Calculated properties

Formula & Space group & System & Functional & Remark & Result \\
\hline
C49 hafnium disilicide & Cmcm & Ge-for-Si substitution (next to 4 Hf and 4 Si), x_Ge = 5% & PBE+rVV10L & - & DOS within ~0.4 eV of E$_{F}$ 0.254 states/eV per atom \\
SiSn & R3m & P substituting for Si (next to 4 Sn), 25% P & MS2 & - & DOS within ~0.4 eV of E$_{F}$ 0.169 states/eV per atom \\
Al$_{9}$Fe$_{2}$Ba & P6/mmm & - & PBEsol & doubtful & DOS within ~0.4 eV of E$_{F}$ 0.524 states/eV per atom \\
GaIn$_{2}$Sb$_{3}$ & P3m1 & Cd-for-In substitution (site 2 of 2), substitution level 1/8 & r²SCAN & - & DOS within ~0.4 eV of E$_{F}$ 0.183 states/eV per atom \\
Ti$_{2}$CuS$_{4}$ & I4$_{1}$/amd & Zn-for-Cu substitution, substitution level 1/4 & PBE & doubtful & DOS within ~0.4 eV of E$_{F}$ 0.533 states/eV per atom \\
Pd$_{6}$HfTh & P6$_{3}$/mmc & - & r²SCAN & - & DOS within ~0.4 eV of E$_{F}$ 0.217 states/eV per atom; ThPd$_{3}$–HfPd$_{3}$ mixing energy (P63/mmc endmembers as reference) 33.15 meV per atom \\
Cd3SSe2 & P-3m1 & P substituting for S, 1 in 4 & r²SCAN & doubtful: the average over energy may be far from the value at the Fermi level itself, and can even change the other way & DOS within ~0.4 eV of E$_{F}$ 0.301 states/eV per atom \\
MoReO$_{6}$ & P4/nmm & Nb-for-Re substitution, substitution level 1/4 & PBE & - & DOS within ~0.4 eV of E$_{F}$ 0.122 states/eV per atom \\